DFT results

hexagonal Zr3Pt2PdZn3 (10-10) surface (P-62m), film thickness 6.2 Å
functional: SOGGA
N(E) within ~0.2 eV of EF: 0.929 states/eV per atom